## ordered AlP0.5Sb0.5(11-20) slab [P3m1], 12.3 Å film
HSE06@PBE results
theoretical min. direct gap: 1.500 eV

## WMo3Te8 [P-6m2], I substituting for Te (site 4 of 4), 1 in 24
rev-vdW-DF2 results
theoretical maximum gap around the Fermi energy: 0.518 eV
theoretical E_LUMO − E_HOMO: 0.000 eV

## ordered Sc0.5In0.5N [P4/mmm]
PET-MAD-S 1.6 (machine-learned potential) results
VRH shear modulus G: 125.4 GPa
VRH-averaged elastic modulus E: 310.0 GPa
elastic modulus C11: 391.4 GPa
elastic modulus C12: 76.34 GPa
elastic modulus C13: 125.5 GPa
elastic modulus C33: 324.8 GPa

## In4Al2P3As3 [Cm]
DFT (r2SCAN) results
average electron effective mass: 0.09 m0

## gallium monophosphide
PBE+D3 results
ω_max(Γ) of the simulation cell: 359.3 1/cm

## boron nitride [P-6m2], 2D sheet, 4 layers
rev-vdW-DF2 results
remark: doubtful
conduction band minimum below the vacuum level: 1.74 eV
measured: BN (cubic, F-43m): electron affinity = -0.3 eV

## ZrPtSi [F-43m], (110) surface, 10.7 Å film
SCAN results
ionisation energy: 3.94 eV

## intermetallic MnCoSn2 [Fm-3m], Pb-for-Sn substitution, 12.5% Pb
DFT-PBEsol results
remark: not the ground state
DOS near EF (about ±0.4 eV): 1.057 states/eV per atom
spin polarisation in the vicinity of the Fermi level: -51.39 %
net spin magnetisation per cell: 13.07 μ_B
largest atomic spin magnetic moment: 2.873 μ_B

## aluminum indium gallium arsenide AlIn3Ga4As8 [P3m1]
DFT-PBE results
ΔHf: -0.29 eV/atom

## tin platinum selenide SnPtSe4 [P2_1/m], 2D sheet, 1 layer
rev-vdW-DF2 results
theoretical min. direct gap: 1.063 eV

## hafnium molybdenum nitride HfMoN2 [P-6m2]
PW91 results
DOS near EF (about ±0.4 eV): 0.547 states/eV per atom

## SnGeSi2O8 [C2]
DFT (LDA) results
ΔHf: -2.33 eV/atom

## cobalt nickel fluoride CoNiF4 [Cmmm]
DFT-PBE results
volume: 11.8 Å^3/atom

## HfNiGeSi [Pmn2_1]
DFT (LDA) results
DOS near EF (about ±0.2 eV): 0.329 states/eV per atom

## In2AlP2Sb(11-20) slab [P-3m1], 5.7 Å film
DFT-PBEsol results
remark: doubtful
DOS near EF (about ±0.2 eV): 0.405 states/eV per atom

## hafnium(IV) silicate [Cmmm]
DFT-PBEsol results
theoretical min. direct gap: 1.795 eV